| Crystal | Space group | Case | Functional | Remark | Result |
|---|---|---|---|---|---|
| MgZrCo | #63 | neutral Mg-on-Co antisite, supercell of 36 atoms | LDA | - | density of states within about 0.4 eV of the Fermi energy 0.712 states/eV per atom |
| Ti6Rh7Al16 | Fm-3m | neutral Rh-on-Ti antisite, 29-atom cell | HSE06 | - | density of states within about 0.4 eV of the Fermi energy 0.304 states/eV per atom |
| CrWN2 | #8 | vanadium incorporated on the Cr sublattice, site fraction 1/8 | r2SCAN | - | density of states within about 0.4 eV of the Fermi energy 0.345 states/eV per atom; spin polarization near E_F -3.21 %; M_tot per cell 1.702 Bohr magnetons; max. atomic spin moment m_s 3.006 Bohr magnetons |
| Ta3CN2 | #187 | Si incorporated on the C sublattice, site fraction 1/8 | BLYP | - | density of states within about 0.4 eV of the Fermi energy 0.422 states/eV per atom |
| Hf6FeSe2 | #157 | I incorporated on the Se sublattice, site fraction 1/6 | PBEsol | - | density of states within about 0.4 eV of the Fermi energy 0.681 states/eV per atom |
| Ti2WMoS8 | Pmm2 | - | LDA (VWN) | - | density of states within about 0.4 eV of the Fermi energy 0.570 states/eV per atom |
| Ti4CoPt3Si4 | #6 | Pd incorporated on the Pt sublattice (site 2 of 3), site fraction 1/6 | r2SCAN | - | density of states within about 0.4 eV of the Fermi energy 0.538 states/eV per atom |
| NbMo3C2N2 | #187 | neutral Mo monovacancy (next to 3 C and 3 N), supercell of 32 atoms | HSE06 | - | density of states within about 0.4 eV of the Fermi energy 0.233 states/eV per atom |
| SrCaPtLi | #8 | - | HSE06 | - | density of states within about 0.4 eV of the Fermi energy 0.476 states/eV per atom; ΔH_mix relative to Sr2PtLi (R3m) and Ca2PtLi (R3m) 0.916 meV atom⁻¹ |
| Zr3TaSi2 | #42 | W incorporated on the Ta sublattice, site fraction 1/6 | HSE06 | - | density of states within about 0.4 eV of the Fermi energy 0.366 states/eV per atom |
| La8Rh5Co | #82 | Ag incorporated on the Rh sublattice (site 1 of 2), site fraction 1/10 | HSE06 | - | density of states within about 0.4 eV of the Fermi energy 0.470 states/eV per atom |
| SrZn3(100) surface | #12 | 6.1-Å-thick slab | HSE06 | - | density of states within about 0.4 eV of the Fermi energy 0.515 states/eV per atom |
| Cs2Tl2Te2S | #2 | - | r2SCAN | - | density of states within about 0.4 eV of the Fermi energy 0.305 states/eV per atom |
| silver | #225 | Gd substitutional, site fraction 1/27 | r2SCAN | doubtful | density of states within about 0.4 eV of the Fermi energy 0.284 states/eV per atom; spin polarization near E_F 2.84 % |
| CaMg4Ir | #51 | neutral Ir-on-Mg antisite (site 1 of 3), supercell of 24 atoms | r2SCAN | - | density of states within about 0.4 eV of the Fermi energy 0.509 states/eV per atom |
| Ir2CuPd | #22 | - | r²SCAN+SOC | - | density of states within about 0.4 eV of the Fermi energy 0.833 states/eV per atom |